Calculated properties

- Co4Sc4Ge7 (space group I4/mmm): r²SCAN, from the optical spectrum free-carrier plasma frequency ωp 1.63 eV
- WPb3O6 (space group C2/c): HSE06 hybrid DFT theoretical lowest direct bandgap 3.54 eV
- Cu2La3 (space group I4/mmm): r2SCAN meta-GGA mean atomic volume 27.0 A^3/atom
- AlFe4Si3 (101) surface (space group P4/mmm), ISPIN = 1: r2SCAN meta-GGA surface energy σ 2.89 J/m2
- Ga2Cu2TeS3 (space group C2): DD-r²SCANH with spin-orbit coupling excess of the smallest direct bandgap over the fundamental bandgap at the DD-r2SCANH level 0.00 eV
- GaPdHo (space group Pnma): r²SCAN, from the Fermi surface average Drude plasma frequency 3.99 eV
- MgCuIn2 (space group Cmcm): r²SCAN+rVV10 G 29 GPa, elastic modulus 77 GPa
- NaAlSnS4 (space group I-4): HSE06 hybrid DFT net magnetic moment μ 0.00 μ_B/atom